At the r²SCAN level, interstitial H near the interface of amorphous Al2O3 on ZnO(11-20) (5.5 Å into the ZnO from interface 1, bonded to 1 O at charge +1, bonded to 3 Zn at charge -1) (remark: one site in one model; shallow levels aren't counted) shows a stable charge from the valence band maximum to the conduction band minimum of ZnO of 1 e.